HfI4 adsorbed on a full inhibitor layer of acetic acid (bound by AcOH + OH* → C2H3O2* + H2O; 6.7 per nm²), less one molecule per cell, on a-HfO2 with a surface OH coverage of 6.7 per nm² (1.19 nm² surface unit cell) was studied in r2SCAN+rVV10 (remark: one patch of a glass that a learned potential made), where its d_min(Hf_molecule–O_inhibitor) equals 2.08 Å, its height of the precursor Hf atom above the topmost heavy atom of the undisturbed layer equals 0.3 Å and its total Bader charge of the adsorbed molecule equals 0.00 e.